HSE06+D3(BJ) predicts that monoclinic C6H3F3 [C2/c, monoclinic] (pressurized to 3 GPa) (remark: without LO-TO splitting) has an ω_max(Γ) of 3303 cm^-1.
GGA-PBEsol predicts that tetragonal Nb2Co5NiAl4 [I4/mmm, tetragonal] (remark: without LO-TO splitting) has an ω_max(Γ) of 401 cm^-1.